DFT results

W substituting for Si at the (211) twin boundary in C11b MoSi₂, substituted for the most compressed Si atom, one solute atom per 0.85 nm² of grain boundary by r²SCAN (remark: not checked against measurements) -> segregation energy relative to a substitutional site in bulk MoSi₂ (negative = favorable segregation) -1.59 eV
C substituting for Si at the tetragonal MoSi₂(110)/Ta-terminated WC-type TaN(0001) coincidence interface, one solute atom per 0.71 nm², with TaN strained 2.8% and 2.5% to fit a 4:9 surface-cell match at 0.1° rotation by PBEsol (remark: not checked against measurements; an idealized interface, with no sites tried inside the TaN; the solute relaxes over 1 Å off that site) -> ΔE_seg for the lowest-energy segregation site, bulk MoSi₂ substitutional reference (negative = attractive) -2.31 eV
S_Si substitution at the coincidence-site-lattice interface between tetragonal MoSi₂(110) and a graphene bilayer, most open Si site substituted, 1 solute/0.71 nm², supercell of 4:13 surface cells, relative rotation 13.9°, strain in graphene 2.1% and 1.8% by r²SCAN+rVV10 (remark: not checked against measurements; an idealized interface, with no sites tried inside the graphene; the solute relaxes over 1 Å off that site) -> segregation energy relative to a substitutional site in bulk MoSi₂ (negative = favorable segregation) -1.85 eV